DFT results

DFT-HSE06 predicts that Sn$_{3}$C$_{5}$ [P$\bar{4}$3m, cubic] (remark: doubtful: it includes the strain energy of another functional's geometry) has an energy of mixing from C and Sn in the Fd-3m structure of 1237 meV/atom.